Calculated properties

potassium tetrachloroferrate(III) [P2$_{1}$/c], (001) surface, 14.6 Å slab / PBEsol / electron affinity χ: 5.84 eV
ordered Cd$_{0.5}$Hg$_{0.5}$Te [P3m1], (11$\bar{2}$0) surface, 4.6 Å slab / HSE06 / electron affinity χ: 3.20 eV
AgRbS$_{3}$, thin film exposing the (001) face, ~10 Å thick, indexed on the ordered crystal's axes / PBEsol / electron affinity χ: 3.26 eV
ordered Cd$_{0.2}$Hg$_{0.4}$Zn$_{0.4}$Se [Imm2], (010) surface, 8.3 Å slab / PBEsol / electron affinity χ: 4.51 eV